Relaxed structures from a DFT study of As on Ga's site next to Mg on Ga's site in GaAs (F-43m)

They can include metastable forms and reference structures, such as a clean host or a free molecule. Learned potentials proposed many of the starting structures, and made any amorphous part.

A periodic cell (As129Ga126Mg, charge +1), relaxed in HSE06:
256
Lattice="-11.3671 11.3671 11.3671 11.3671 -11.3671 11.3671 11.3671 11.3671 -11.3671" pbc="T T T"
As 12.782 9.945 -9.94
As 9.942 12.784 -9.943
Ga 11.364 8.518 -8.519
As 9.935 9.949 -7.09
As 7.108 12.775 -7.092
Ga 8.55 8.463 -5.7
As 12.79 4.263 -4.26
As 9.973 7.103 -4.256
As 7.115 9.952 -4.264
Ga 8.521 5.655 -2.911
As 5.66 8.501 -2.865
Ga 11.405 8.56 -2.851
Ga 17.048 2.845 -2.839
Ga 11.354 2.857 -2.843
Ga 2.811 5.652 -2.787
Ga 14.207 5.69 -2.837
Ga 8.588 11.401 -2.784
Ga 5.692 14.223 -2.833
Ga 2.844 17.055 -2.842
As 7.055 7.063 -1.471
As 10.024 9.991 -1.462
As 12.779 1.431 -1.421
As 4.24 4.218 -1.418
As 9.932 4.289 -1.414
As 15.628 4.264 -1.421
As 12.785 7.105 -1.418
As 4.261 9.952 -1.41
As 1.433 12.775 -1.416
As 7.111 12.802 -1.413
As 4.263 15.635 -1.419
As 1.421 18.473 -1.422
Ga 11.36 0.008 -0.005
Ga 2.815 2.812 0.014
Ga 8.518 2.849 -0.006
Ga 14.217 2.835 -0.002
Ga 19.885 2.836 0.004
Ga 5.615 5.655 -0.004
Ga 11.383 5.681 0.03
Ga 17.044 5.681 0.006
Ga 2.825 8.463 0.025
Mg 8.549 8.58 0.025
Ga 2.836 14.225 -0.002
Ga 2.838 19.89 0.003
Ga 5.741 11.402 0.063
As 7.106 -1.42 1.417
As 4.263 1.418 1.423
As 9.942 1.43 1.417
As 15.637 1.415 1.415
As 12.807 4.244 1.42
As 1.416 4.258 1.427
As 7.111 4.289 1.407
As 18.469 4.256 1.427
As 4.269 7.103 1.448
As 15.626 7.105 1.421
As 1.434 9.949 1.411
As 12.781 9.944 1.423
As -1.418 12.784 1.417
As 4.237 12.797 1.412
As 9.95 12.779 1.425
As 1.415 15.635 1.418
As 9.983 7.051 1.458
As 7.062 9.992 1.499
Ga 11.364 -2.834 2.839
Ga 2.842 -0.003 2.844
Ga 8.52 0.008 2.835
Ga 14.194 0.013 2.822
Ga 19.888 -0.007 2.839
Ga -0.006 2.837 2.847
Ga 11.364 2.849 2.839
Ga 17.044 2.835 2.847
Ga 5.682 2.857 2.829
Ga 14.206 5.685 2.842
Ga 0.005 8.518 2.839
Ga 11.37 8.498 2.845
Ga 0.004 14.204 2.836
Ga 5.687 14.206 2.844
Ga 2.844 17.05 2.838
Ga 2.834 5.675 2.855
Ga 8.555 5.681 2.858
Ga 5.673 8.56 2.88
Ga 2.845 11.365 2.853
Ga 8.508 11.389 2.871
As 15.625 -1.418 4.236
As 7.103 -4.263 4.262
As 4.274 -1.42 4.252
As 9.938 -1.419 4.258
As 1.421 1.42 4.261
As 7.104 1.431 4.254
As 12.784 1.423 4.259
As 9.945 4.244 4.282
As -1.424 4.268 4.257
As 4.265 4.263 4.266
As 15.633 4.265 4.263
As -4.265 7.105 4.263
As 1.419 7.104 4.268
As 7.106 7.105 4.26
As 12.802 7.104 4.277
As -1.415 9.945 4.257
As 4.238 9.949 4.296
As 9.948 9.944 4.256
As 1.419 12.788 4.263
As 7.104 12.811 4.29
As -1.415 15.625 4.258
As 4.26 15.627 4.26
As 1.426 18.471 4.261
Ga 14.171 -2.785 5.646
Ga 5.683 -5.685 5.683
Ga 11.357 -5.681 5.685
Ga 2.862 -2.842 5.669
Ga 8.517 -2.838 5.681
Ga 0.011 -0.002 5.688
Ga 5.685 0.007 5.675
Ga 11.347 0.014 5.669
Ga 16.997 0.016 5.666
Ga 2.843 2.841 5.685
Ga 8.522 2.835 5.692
Ga -2.845 2.858 5.678
Ga 14.196 2.857 5.672
Ga -5.685 5.688 5.686
Ga -0.004 5.682 5.686
Ga 5.688 5.69 5.682
Ga 11.367 5.685 5.682
Ga -2.839 8.523 5.68
Ga 2.827 8.525 5.704
Ga 8.527 8.529 5.679
Ga 0.001 11.364 5.684
Ga 5.682 11.374 5.693
Ga 11.364 11.361 5.68
Ga -2.828 14.179 5.657
Ga 2.842 14.208 5.685
Ga -5.629 17.019 5.653
Ga 0.013 17.042 5.676
As 7.101 -7.096 7.114
As 12.792 -7.098 7.096
As 4.264 -4.264 7.103
As 9.936 -4.263 7.103
As 15.595 -4.277 7.07
As 1.453 -1.418 7.081
As 7.099 -1.418 7.102
As 12.761 -1.418 7.1
As -1.43 1.43 7.079
As 4.268 1.424 7.101
As 9.94 1.415 7.112
As 15.628 1.443 7.103
As -4.262 4.268 7.106
As 1.417 4.26 7.102
As 7.104 4.264 7.104
As 12.788 4.265 7.108
As -7.098 7.106 7.111
As -1.422 7.105 7.106
As 4.261 7.103 7.106
As 9.946 7.105 7.102
As -4.261 9.943 7.102
As 1.41 9.947 7.116
As 7.106 9.948 7.104
As 12.787 9.944 7.103
As -1.419 12.785 7.105
As 4.259 12.792 7.111
As -4.261 15.585 7.082
Ga 11.366 -8.527 8.532
Ga 8.516 -5.68 8.534
Ga 5.679 -2.84 8.525
Ga 11.343 -2.844 8.525
Ga 2.851 0.007 8.524
Ga 8.517 -0.004 8.527
Ga 14.19 0.017 8.472
Ga 0.002 2.839 8.53
Ga 5.686 2.845 8.523
Ga 11.372 2.835 8.519
Ga -2.839 5.686 8.53
Ga 2.841 5.682 8.525
Ga 8.531 5.681 8.519
Ga -5.678 8.524 8.531
Ga -0.007 8.525 8.531
Ga 5.683 8.527 8.521
Ga 11.367 8.523 8.521
Ga -2.843 11.363 8.522
Ga 2.833 11.374 8.527
Ga 8.527 11.37 8.523
Ga -5.688 14.182 8.521
As 9.939 -7.109 9.948
As 4.261 -1.419 9.948
As 9.938 -1.424 9.95
As 1.447 1.444 9.946
As 7.102 1.42 9.946
As -1.418 4.264 9.948
As 4.272 4.271 9.944
As 9.951 4.256 9.944
As 1.42 7.104 9.945
As 7.109 7.105 9.94
As -7.107 9.943 9.949
As -1.425 9.947 9.948
As 4.259 9.949 9.942
As 9.944 9.943 9.942
As -4.262 12.783 9.947
As 7.103 12.787 9.944
As 7.097 -4.262 9.951
As 12.762 -4.268 9.951
As -4.258 7.105 9.951
Ga 11.348 -5.701 11.382
Ga 2.837 -2.838 11.369
Ga 8.516 -2.846 11.369
Ga 0.028 0.021 11.35
Ga 5.681 0.003 11.369
Ga 11.364 -0.007 11.363
Ga -2.825 2.85 11.385
Ga 8.528 2.836 11.36
Ga 2.858 2.858 11.367
Ga -5.679 5.686 11.371
Ga 0.004 5.685 11.369
Ga 5.692 5.687 11.358
Ga 11.367 5.685 11.361
Ga -2.839 8.527 11.371
Ga 2.839 8.529 11.359
Ga 8.527 8.521 11.359
Ga -5.687 11.363 11.367
Ga 5.685 11.363 11.359
Ga 11.357 11.356 11.37
As 9.941 -4.262 12.79
As 7.1 -1.424 12.786
As 4.26 1.425 12.793
As -4.262 4.264 12.792
As 1.422 4.263 12.79
As 7.105 4.258 12.781
As -7.104 7.105 12.787
As -1.418 7.103 12.791
As 4.261 7.104 12.778
As 9.947 7.105 12.783
As 1.415 9.948 12.78
As 7.108 9.944 12.781
Ga 8.519 -5.682 14.209
Ga 5.679 -2.844 14.209
Ga 2.837 -0.006 14.206
Ga 8.528 -0.011 14.199
Ga -0.002 2.838 14.208
Ga 5.689 2.84 14.208
Ga -2.841 5.685 14.213
Ga 2.843 5.687 14.199
Ga 8.54 5.666 14.19
Ga -5.678 8.526 14.202
Ga 5.683 8.523 14.185
As 4.26 -1.423 15.629
As 1.42 1.419 15.629
As 7.104 1.407 15.619
As -1.419 4.263 15.631
As 4.254 4.269 15.634
As 1.421 7.099 15.631
As 7.108 7.099 15.604
Ga 5.684 -0.011 17.046
Ga 2.849 -2.844 17.058
Ga 2.841 2.83 17.051
Ga -2.843 2.858 17.068
As -1.416 1.425 18.47
As 4.258 1.408 18.468
Ga 2.836 -0.011 19.894
As 1.409 1.407 21.314

A periodic cell (As129Ga126Mg, net moment 1 μB), relaxed in HSE06:
256
Lattice="-11.3671 11.3671 11.3671 11.3671 -11.3671 11.3671 11.3671 11.3671 -11.3671" pbc="T T T"
As 12.795 7.093 -7.091
As 9.941 9.943 -7.093
Ga 5.682 5.683 -5.682
Ga 11.365 5.673 -5.673
Ga 8.517 8.517 -5.675
Ga 11.365 11.365 -5.674
Ga 8.524 14.208 -5.681
As 7.104 4.262 -4.262
As 12.79 4.258 -4.259
As 4.271 7.115 -4.264
As 9.945 7.102 -4.259
As 7.104 9.949 -4.261
As 4.258 12.788 -4.259
As 9.942 12.786 -4.261
Ga 5.685 2.84 -2.843
Ga 11.369 2.84 -2.838
Ga 17.029 2.859 -2.818
Ga 2.852 5.702 -2.844
Ga 8.524 5.682 -2.838
Ga 14.193 5.698 -2.839
Ga 5.686 8.53 -2.838
Ga 11.359 8.53 -2.837
Ga 2.839 11.365 -2.84
Ga 8.524 11.365 -2.838
Ga 5.69 14.2 -2.842
Ga 2.863 17.025 -2.85
As 12.79 1.421 -1.42
As 18.404 1.471 -1.374
As 4.263 4.265 -1.426
As 9.946 4.262 -1.42
As 15.604 4.287 -1.419
As 7.104 7.105 -1.419
As 12.777 7.114 -1.419
As 4.262 9.946 -1.419
As 9.943 9.95 -1.417
As 1.419 12.787 -1.42
As 7.107 12.784 -1.418
As 4.274 15.617 -1.419
As 1.446 18.43 -1.421
As 0.033 -0.013 0.034
Ga 11.37 0.004 0
Ga 17.023 0.035 0.01
Ga 8.527 2.838 -0.003
Ga 14.202 2.849 0.003
Ga 2.852 2.853 0.011
Ga 19.82 2.885 -0.022
Ga 5.684 5.684 0.001
Ga 11.362 5.688 0.003
Ga 17.037 5.694 0.001
Ga 2.839 8.526 -0.001
Ga 8.523 8.527 0.005
Ga 5.684 11.364 0.004
Ga 2.846 14.201 0.001
Ga 0.005 17.031 0.005
Ga 2.876 19.852 -0.031
As 7.108 -1.421 1.421
As 12.789 -1.419 1.418
As 4.268 1.419 1.417
As 9.947 1.423 1.422
As 15.601 1.425 1.445
As 1.415 4.266 1.415
As 7.104 4.255 1.413
As 12.781 4.267 1.424
As 4.26 7.103 1.418
As 9.944 7.106 1.423
As 1.413 9.946 1.414
As 7.103 9.946 1.425
As -1.421 12.787 1.42
As 4.264 12.786 1.423
As 1.425 15.619 1.426
As -1.421 18.431 1.446
As 21.231 1.47 1.465
As 1.484 21.235 1.483
Ga 5.692 -2.842 2.844
Ga 11.368 -2.836 2.836
Ga 17.045 -2.843 2.842
Ga 8.528 0.003 2.843
Ga 5.687 2.845 2.844
Ga 11.364 2.847 2.847
Ga 17.039 2.846 2.843
Ga 2.842 5.685 2.842
Ga 8.523 5.674 2.833
Ga 14.203 5.687 2.843
Ga -0.001 8.526 2.839
Ga 5.68 8.523 2.843
Ga 11.359 8.533 2.847
Ga -2.84 11.365 2.839
Ga 2.833 11.363 2.833
Ga 8.524 11.369 2.85
Ga 0 14.201 2.847
Ga 5.689 14.2 2.849
Ga 2.845 17.04 2.846
Ga 2.866 0.019 2.866
Ga 14.191 0.002 2.855
Ga 19.854 -0.031 2.866
Ga 0.011 2.854 2.853
Ga -2.844 5.702 2.852
Ga -2.85 17.025 2.863
Ga -0.031 19.852 2.876
As 7.104 7.086 4.244
As 4.247 9.946 4.247
As 7.105 -4.264 4.263
As 12.791 -4.255 4.255
As 18.468 -4.264 4.264
As 4.269 -1.425 4.27
As 9.945 -1.421 4.262
As 15.626 -1.419 4.263
As 1.417 1.419 4.268
As 7.106 1.423 4.264
As 12.776 1.422 4.272
As 18.46 1.426 4.27
As -1.427 4.265 4.264
As 4.261 4.261 4.261
As 9.945 4.269 4.268
As 15.624 4.266 4.267
As -4.264 7.115 4.271
As 1.417 7.103 4.26
As 12.783 7.107 4.262
As -1.42 9.946 4.262
As 9.943 9.948 4.27
As -4.26 12.788 4.259
As 1.423 12.785 4.264
As 7.104 12.785 4.272
As -1.42 15.617 4.274
As 4.266 15.625 4.266
Ga 5.688 -5.69 5.688
Ga 2.843 -2.842 5.692
Ga 8.525 -2.842 5.682
Ga 14.208 -2.839 5.683
Ga 5.689 0.004 5.69
Ga 11.36 0 5.689
Ga 17.041 -0.001 5.689
Ga 2.844 2.845 5.687
Ga 8.525 2.849 5.687
Ga 14.205 2.841 5.685
Ga -5.683 5.683 5.683
Ga 0 5.684 5.685
Ga 5.682 5.686 5.682
Ga 11.362 5.696 5.694
Ga -2.839 8.53 5.687
Ga 2.842 8.523 5.68
Ga 8.494 8.521 5.673
Ga 5.68 11.337 5.681
Ga 0.004 11.364 5.684
Ga -2.842 14.2 5.691
Ga 2.848 14.2 5.69
As 12.815 -7.073 7.093
As 4.263 -4.264 7.105
As 9.945 -4.263 7.102
As 1.421 -1.421 7.109
As 7.105 -1.422 7.105
As 12.786 -1.421 7.105
As 4.264 1.423 7.106
As 9.942 1.423 7.107
As -4.263 4.262 7.105
As 1.412 4.255 7.104
As 7.106 4.271 7.107
As 12.785 4.261 7.103
As -1.42 7.105 7.105
As 4.244 7.086 7.104
As 9.943 7.125 7.113
As -4.261 9.949 7.104
As 1.424 9.946 7.104
As 7.068 9.899 7.068
As 12.781 9.948 7.087
As -1.418 12.784 7.107
As 4.271 12.786 7.105
As 7.103 15.619 7.103
Ga 8.516 -5.685 8.516
Ga 5.682 -2.842 8.526
Ga 11.364 -2.843 8.522
Ga 2.843 0.003 8.528
Ga 8.524 0.001 8.525
Ga -0.003 2.838 8.528
Ga 5.686 2.848 8.525
Ga 11.367 2.841 8.526
Ga -2.838 5.682 8.524
Ga 2.832 5.674 8.523
Ga 8.529 5.695 8.53
Ga -5.675 8.517 8.518
Ga 0.004 8.527 8.524
Ga 5.673 8.521 8.495
Ga 11.419 8.501 8.541
Ga -2.839 11.366 8.524
Ga 2.849 11.369 8.524
Mg 8.518 11.407 8.518
As 9.94 -7.105 9.941
As 7.101 -4.263 9.945
As 12.786 -4.261 9.945
As 4.262 -1.421 9.946
As 9.943 -1.422 9.943
As 1.422 1.423 9.948
As 7.106 1.423 9.942
As -1.421 4.262 9.947
As 4.267 4.269 9.946
As 9.945 4.261 9.945
As -4.259 7.102 9.946
As 1.422 7.106 9.944
As 7.113 7.125 9.944
As -7.093 9.943 9.942
As -1.417 9.95 9.944
As 4.27 9.948 9.944
As -4.261 12.786 9.943
As 9.989 9.884 9.989
Ga 11.357 -5.681 11.358
Ga 2.836 -2.836 11.368
Ga 8.522 -2.843 11.364
Ga 0 0.004 11.37
Ga 5.689 0 11.36
Ga 11.362 -0.002 11.362
Ga -2.839 2.84 11.369
Ga 2.847 2.847 11.364
Ga 8.526 2.841 11.368
Ga -5.673 5.673 11.366
Ga 0.002 5.688 11.363
Ga 5.693 5.696 11.363
Ga -2.838 8.531 11.359
Ga 2.846 8.533 11.359
Ga 8.541 8.501 11.419
Ga -5.674 11.365 11.366
As 7.092 -7.072 12.815
As 4.255 -4.254 12.791
As 9.945 -4.261 12.786
As 1.418 -1.419 12.789
As 7.105 -1.421 12.786
As -1.421 1.421 12.791
As 4.272 1.422 12.776
As -4.26 4.258 12.791
As 1.424 4.267 12.782
As 7.103 4.261 12.786
As -7.092 7.093 12.796
As -1.419 7.114 12.777
As 4.262 7.107 12.783
As 7.087 9.948 12.781
Ga 5.682 -2.839 14.208
Ga 2.855 0.002 14.192
Ga 0.002 2.849 14.203
Ga 5.684 2.841 14.205
Ga -2.839 5.698 14.193
Ga 2.843 5.687 14.204
As 4.263 -1.419 15.627
As 1.444 1.425 15.601
As -1.419 4.287 15.605
As 4.267 4.266 15.625
Ga 2.842 -2.843 17.045
Ga 0.009 0.035 17.023
Ga 5.688 -0.001 17.042
Ga 2.842 2.846 17.039
Ga -2.819 2.859 17.029
Ga 0 5.693 17.038
As -1.374 1.472 18.404
As 4.263 -4.264 18.469
As 4.269 1.426 18.461
Ga -0.023 2.884 19.821
Ga 2.866 -0.031 19.855
As 1.464 1.468 21.233

A periodic cell (As129Ga126Mg, charge -1), relaxed in HSE06:
256
Lattice="-11.3671 11.3671 11.3671 11.3671 -11.3671 11.3671 11.3671 11.3671 -11.3671" pbc="T T T"
As 7.104 7.105 -7.106
As 12.795 7.075 -7.072
As 9.942 9.945 -7.106
Ga 5.686 5.687 -5.685
Ga 11.37 5.662 -5.661
Ga 8.525 8.524 -5.684
Ga 11.364 11.364 -5.686
Ga 8.52 14.212 -5.682
As 7.108 4.265 -4.264
As 4.274 7.119 -4.266
As 9.946 7.104 -4.261
As 7.105 9.95 -4.263
As 9.943 12.786 -4.265
As 12.792 4.249 -4.249
As 4.248 12.789 -4.249
Ga 5.684 2.845 -2.846
Ga 11.37 2.834 -2.832
Ga 17.035 2.855 -2.811
Ga 2.856 5.703 -2.848
Ga 8.526 5.685 -2.84
Ga 14.195 5.695 -2.836
Ga 5.69 8.533 -2.84
Ga 11.361 8.532 -2.841
Ga 2.833 11.366 -2.833
Ga 8.526 11.367 -2.842
Ga 5.689 14.201 -2.839
Ga 2.859 17.029 -2.844
As 12.793 1.418 -1.417
As 18.413 1.477 -1.368
As 4.274 4.277 -1.427
As 9.945 4.262 -1.419
As 15.606 4.288 -1.417
As 1.419 7.103 -1.421
As 7.111 7.111 -1.419
As 12.776 7.115 -1.419
As 4.262 9.945 -1.418
As 9.946 9.953 -1.419
As 1.416 12.789 -1.416
As 7.108 12.783 -1.418
As 4.275 15.617 -1.417
As 1.45 18.434 -1.418
Ga 11.37 0.005 0.001
Ga 17.033 0.035 0.011
Ga 2.844 2.847 -0.028
Ga 8.523 2.838 -0.003
Ga 14.206 2.848 0.005
Ga 19.811 2.893 0.01
Ga 5.69 5.69 -0.003
Ga 11.362 5.688 0.003
Ga 2.839 8.521 -0.001
Ga 8.527 8.531 0.004
Ga 5.684 11.364 0.004
Ga 2.846 14.203 0.004
Ga 0.006 17.038 0.007
Ga 2.882 19.841 -0.006
As 0.05 -0.001 0.051
As 7.103 -1.42 1.421
As 12.791 -1.415 1.415
As 18.463 -1.416 1.416
As 4.248 1.414 1.41
As 9.945 1.422 1.422
As 15.606 1.426 1.446
As 1.409 4.248 1.41
As 7.099 4.253 1.414
As 12.781 4.267 1.425
As -1.422 7.103 1.42
As 4.258 7.099 1.419
As 9.943 7.105 1.424
As 1.414 9.944 1.414
As 7.104 9.945 1.426
As -1.417 12.789 1.417
As 4.265 12.785 1.424
As 1.427 15.622 1.428
As 21.177 1.497 1.491
As -1.418 18.434 1.45
As 1.506 21.176 1.508
Ga 5.69 -2.845 2.847
Ga 11.368 -2.83 2.83
Ga 17.052 -2.837 2.836
Ga 8.523 0.002 2.843
Ga -0.028 2.847 2.844
Ga 5.672 2.834 2.834
Ga 11.362 2.845 2.846
Ga 17.04 2.851 2.848
Ga 2.831 5.671 2.832
Ga 8.519 5.672 2.833
Ga 14.2 5.69 2.846
Ga -0.002 8.521 2.839
Ga 5.678 8.52 2.843
Ga -2.834 11.366 2.834
Ga 2.833 11.362 2.834
Ga 0.003 14.203 2.847
Ga 2.854 -0.017 2.855
Ga 14.195 0.005 2.855
Ga 19.844 -0.001 2.873
Ga -2.848 5.703 2.857
Ga 11.357 8.534 2.851
Ga 8.525 11.366 2.853
Ga 5.693 14.198 2.852
Ga -2.844 17.028 2.86
Ga 2.849 17.042 2.85
Ga -0.007 19.841 2.884
As 12.792 -4.244 4.245
As 1.409 1.414 4.249
As 7.103 7.086 4.246
As 4.247 9.945 4.248
As -4.25 12.789 4.249
As 7.108 -4.266 4.265
As 4.277 -1.424 4.278
As 9.944 -1.42 4.262
As 15.628 -1.418 4.263
As 7.1 1.423 4.261
As 12.776 1.422 4.272
As 18.441 1.427 4.29
As -1.427 4.276 4.274
As 4.256 4.256 4.257
As 9.945 4.266 4.265
As 15.62 4.269 4.27
As -4.266 7.119 4.275
As 1.418 7.099 4.259
As 12.781 7.109 4.266
As -1.419 9.945 4.262
As 9.943 9.948 4.275
As 1.424 12.785 4.265
As 7.107 12.784 4.275
As -1.418 15.617 4.276
As 4.268 15.622 4.269
Ga 5.692 -5.693 5.692
Ga 11.372 -5.66 5.659
Ga 2.847 -2.845 5.691
Ga 8.527 -2.844 5.685
Ga 14.21 -2.836 5.68
Ga 5.692 0 5.693
Ga 11.36 0 5.689
Ga 17.031 0.004 5.701
Ga 2.833 2.834 5.673
Ga 8.521 2.847 5.683
Ga 14.202 2.843 5.688
Ga -5.686 5.687 5.687
Ga -0.004 5.69 5.69
Ga 5.678 5.682 5.678
Ga 11.358 5.694 5.692
Ga -2.841 8.533 5.691
Ga 2.842 8.52 5.678
Ga 8.494 8.52 5.68
Ga 5.682 11.334 5.683
Ga 0.004 11.364 5.685
Ga -2.84 14.201 5.689
Ga 2.851 14.198 5.693
As 12.816 -7.05 7.073
As 4.265 -4.266 7.109
As 9.945 -4.265 7.103
As 1.42 -1.42 7.104
As 7.109 -1.422 7.11
As 12.785 -1.421 7.106
As 4.261 1.423 7.101
As 9.941 1.423 7.106
As -4.265 4.265 7.109
As 1.413 4.253 7.1
As 7.105 4.27 7.106
As 12.784 4.263 7.105
As -7.107 7.105 7.105
As -1.42 7.111 7.111
As 4.245 7.086 7.104
As 9.948 7.121 7.111
As -4.264 9.95 7.106
As 1.425 9.945 7.104
As 7.072 9.906 7.072
As -1.418 12.783 7.109
As 4.275 12.784 7.107
As 7.106 15.618 7.107
Ga 8.524 -5.694 8.525
Ga 5.685 -2.844 8.528
Ga 11.365 -2.846 8.523
Ga 2.842 0.002 8.524
Ga 8.527 -0.001 8.528
Ga -0.004 2.838 8.523
Ga 5.683 2.847 8.522
Ga 11.365 2.843 8.527
Ga -2.841 5.685 8.527
Ga 2.832 5.672 8.52
Ga 8.527 5.699 8.528
Ga -5.684 8.524 8.526
Ga 0.003 8.531 8.528
Ga 5.679 8.52 8.495
Ga -2.843 11.367 8.526
Ga 2.853 11.366 8.525
Mg 8.537 11.396 8.537
Ga 11.406 8.507 8.553
As 9.942 -7.118 9.943
As 7.103 -4.265 9.946
As 4.261 -1.42 9.945
As 9.945 -1.424 9.946
As 1.421 1.422 9.945
As 7.105 1.423 9.942
As -1.42 4.262 9.946
As 4.264 4.266 9.945
As 9.945 4.264 9.945
As -4.262 7.104 9.947
As 1.423 7.105 9.944
As 7.11 7.121 9.949
As -7.107 9.945 9.942
As 4.274 9.948 9.944
As -1.419 9.953 9.947
As -4.266 12.786 9.944
As 9.99 9.871 9.992
Ga 5.659 -5.661 11.373
Ga 11.356 -5.693 11.357
Ga 2.829 -2.83 11.369
Ga 8.523 -2.846 11.366
Ga 0.001 0.005 11.37
Ga 5.689 0 11.36
Ga 11.363 -0.002 11.364
Ga -2.833 2.834 11.37
Ga 2.845 2.845 11.363
Ga 8.526 2.843 11.365
Ga -5.662 5.662 11.371
Ga 0.002 5.688 11.363
Ga 5.692 5.693 11.359
Ga -2.842 8.532 11.361
Ga 2.85 8.534 11.357
Ga 8.552 8.507 11.407
Ga -5.687 11.364 11.365
As 7.073 -7.051 12.817
As 4.245 -4.244 12.793
As 1.414 -1.415 12.792
As 7.105 -1.421 12.786
As -1.418 1.418 12.794
As 4.271 1.422 12.777
As -4.25 4.249 12.792
As 1.424 4.267 12.782
As 7.104 4.263 12.785
As -7.073 7.076 12.796
As -1.42 7.115 12.777
As 4.265 7.109 12.782
Ga 5.679 -2.836 14.211
Ga 2.854 0.005 14.196
Ga 0.005 2.848 14.207
Ga 5.687 2.843 14.202
Ga -2.837 5.695 14.195
Ga 2.846 5.69 14.201
As 4.262 -1.418 15.629
As 1.445 1.426 15.607
As -1.418 4.288 15.607
As 4.27 4.269 15.621
Ga 0.01 0.035 17.034
Ga 5.7 0.004 17.031
Ga -2.812 2.855 17.036
Ga 2.847 2.851 17.041
Ga 2.836 -2.837 17.052
As 4.29 1.427 18.442
As -1.369 1.477 18.414
As 1.415 -1.416 18.464
Ga 2.872 -0.001 19.845
Ga 0.009 2.893 19.811
As 1.491 1.498 21.177
